First-principles data

[LDA (VWN)] 2H-WTe2 (P63/mmc), sheet, 2 layers: calculated band gap = 1.01 eV [experiment: WTe2 (1T', 6-layer polytype): band gap = 0.06 eV (quantum spin Hall monolayer on bilayer graphene/6H-SiC, ARPES)]
[PBEsol] Ba6N2AsP (#225): compression modulus = 43 GPa
[PBEsol] InGaAsBi (#160): volume per atom = 29.8 Å^3/atom
[LDA] NbSTe (#160) (remark: doubtful: it includes the strain energy of another functional's geometry): heat of formation = -0.79 eV/atom
[LDA] Zn2PI, two-dimensional crystal (remark: doubtful): E_vac − E_CBM = 2.89 eV
[PBEsol] ordered Sb2Se1.5Te1.5(010) surface (#12), film thickness 6.2 Å: mean NN distance = 2.748 Å, vertical distance between the film's topmost and bottommost nuclei = 4.418 Å, shortest nearest-neighbor distance = 2.585 Å
[PBEsol] NaCsH2O2 (#6), neutral O-site vacancy (6-fold site), 48-atom host supercell, chemical potentials taken from the elemental phases (remark: doubtful: it includes the strain energy of another functional's geometry): formation energy = 3.66 eV
[HSEsol] MgO (Fm-3m): calculated lowest direct bandgap = 6.091 eV [experiment: band gap = 7.7 eV (approximate)]
[r2SCAN+D3(BJ)-ATM] LuYCl6 (#5), two-dimensional crystal, layer count 1: valence band maximum below the vacuum level = 8.69 eV
[PBE] ordered Ge0.25Si0.75 (#6): a = 6.776 Å, lattice parameter b = 3.914 Å, c-axis lattice parameter = 9.569 Å
[PBE+D3] MgAl2S2Se2 (R-3m), Cu substituting for Mg, under -2.4% of biaxial strain in the (0001) plane (on the ordered crystal's own axes), 1 in 4: calculated energy gap between occupied and unoccupied states = 0.000 eV
[PET-OMat-S (machine-learned potential)] ordered Ge1.5Si1.5N4 (#5), neutral Si-site vacancy (site 1 of 2), 28-atom host supercell, chemical potentials taken from the elemental phases: formation energy = 10.10 eV
[HSE06@PBE] ZnBe3O4 (#38), neutral Be-on-Zn antisite, 32 atoms/cell: calculated max. energy gap near EF = 5.833 eV, calculated energy gap between occupied and unoccupied states = 5.833 eV
[r²SCAN] gahnite (Al2ZnO4), neutral Li interstitial, 28 atoms/cell: maximum change in position of a host atom = 0.303 Å
[PET-MAD-S 1.6 (machine-learned potential)] tetragonal BaO2(001) surface (#139), film thickness 3.5 Å: surface energy = 0.39 J/m2
[MACE-MPA-0 (machine-learned potential)] Ba2SrTi3O9 (P4mm), neutral Ba vacancy (site 2 of 2), 30-atom cell, from the pure elements: formation energy = 8.10 eV
[PBEsol] B2SbAs (#115): volume per atom = 15.7 Å^3/atom
[LDA] Ga5AlAs6 (P3m1), neutral As vacancy (site 3 of 6), 48-atom cell (remark: doubtful): total magnetic moment per cell = 0.324 Bohr magnetons, max. atomic spin moment ms = 0.032 Bohr magnetons
[PBEsol] rock-salt GeTe(100) surface, film thickness 17.9 Å: mean NN distance = 2.790 Å, vertical distance between the film's topmost and bottommost nuclei = 14.85 Å, shortest nearest-neighbor distance = 2.750 Å
[r2SCAN+D3(BJ)] WMo3S4Se4 (#160), substitutional P impurity at the Se site (next to 3 Mo), substituted fraction x = 1/8: a = 6.488 Å, c-axis lattice parameter = 18.47 Å, mean dopant-site bond length (CN = 3) = 2.405 Å, change in cell volume per atom = -1.877 %
[PET-OMat-S (machine-learned potential)] ordered Sc0.75In0.25N (#123), neutral Sc-site vacancy (site 2 of 2), 32-atom host supercell, chemical potentials taken from the elemental phases: formation energy = 8.97 eV
[PBEsol] ordered NaBr0.5Cl0.5(110) surface (#123), film thickness 14.4 Å: surface energy = 0.14 J/m2
[WC] ZrTa2C3 (P-3m1), (10-10) surface, 8.3 Å film (remark: doubtful: it includes the strain energy of another functional's geometry): surface energy = 4.04 J/m2
[PBEsol] WZ InAs(11-20) surface, film thickness 12.9 Å: valence band maximum below the vacuum level = 4.98 eV [experiment: InAs (F-43m): ionisation energy = 5.42 eV]